Simulation summary

Compound  Space group  Case  Functional  Remark  Result
orthorhombic Cs₂GeP₂  #72  Sb incorporated on the Ge sublattice (Sb(Ge)), 1 in 6  DFT (r2SCAN)  -  M_tot per cell 1 Bohr magnetons; maximum local spin moment 0.118 Bohr magnetons
BaSe3  Cmcm  (001) surface, 11.7 Å film  hybrid DFT (HSE06)  -  surface energy per unit area 0.19 J/m^2
orthorhombic Rb₂MgZnAu₂Te₄  #21  -  hybrid DFT (HSE06)  -  harmonic mean of the directional hole effective masses 0.599 mₑ; mixing energy relative to RbMgAuTe₂ and RbZnAuTe₂ in the Cmme structure 0.443 meV per atom
tetragonal BeH₂  #122  neutral H vacancy (V(H)), 48-atom cell  v2-sregTM  -  M_tot per cell 0.998 Bohr magnetons; maximum local spin moment 0.179 Bohr magnetons
Hf5Pd3  P4/mmm  -  MACE-MPA-0 (machine-learned potential)  -  Hill-averaged shear modulus GH 50.29 GPa; polycrystalline Young's modulus (Hill) 135.1 GPa; elastic tensor component C11 214.5 GPa; elastic tensor component C12 88.69 GPa; elastic tensor component C13 129.8 GPa; elastic tensor component C33 171.1 GPa
(100) tetragonal Cs₂NiH₄ surface  #139  9.1 Å film  MS0  -  ionisation energy 2.87 eV
NiWO4  P2/c  (010) surface, 11.2 Å film  r2SCAN+rVV10  not the ground state; doubtful: it includes the strain energy of another functional's geometry  surface energy per unit area 1.35 J/m^2
(100) tetragonal LaCoGeN surface  #129  3.8 Å film  PBEsol+SOC  doubtful: it includes the strain energy of another functional's geometry  surface energy per unit area 1.35 J/m^2
SrTl  -  (110)-cut slab, about 8 Å thick, with Mg for the outermost Sr  DFT (PBEsol)  doubtful  D(E) averaged from about 0.2 eV below to about 0.2 eV above EF 0.720 states/eV per atom
monoclinic Li₅AgV₂S₆Se₂  #8  -  DFT (LDA)  -  harmonic mean of the directional hole effective masses 1.434 mₑ; mixing energy relative to Ag₃VS₃Se and Li₃VS₃Se in the R3m structure -6.132 meV per atom
monoclinic In₇GaAs₆Sb₂  #6  -  PET-OMat-S (machine-learned potential)  -  Hill-averaged shear modulus GH 23.70 GPa; polycrystalline Young's modulus (Hill) 60.57 GPa; Hill-averaged Poisson ratio 0.278; HV (empirical estimate) 3.579 GPa
monoclinic Sr₅N₂S₂  #12  -  DFT (PBEsol)  -  electron effective mass 0.28 mₑ
monoclinic PdCo₂AuIn₆  #6  -  DFT (LDA)  -  D(E) averaged from about 0.4 eV below to about 0.4 eV above EF 0.562 states/eV per atom
tetragonal Zn₃GaO₄  #121  neutral O vacancy (V(O)), 32-atom cell  DFT (r2SCAN)  -  D(E) averaged from about 0.4 eV below to about 0.4 eV above EF 0.087 states/eV per atom
(10-10) NiAs-type PdTe surface  -  10.8 Å film  DFT (r2SCAN)  -  surface energy per unit area 0.46 J/m^2
LuPd2Si  Pnma  (100) surface, 7.1 Å film  DFT (r2SCAN)  -  surface energy per unit area 1.85 J/m^2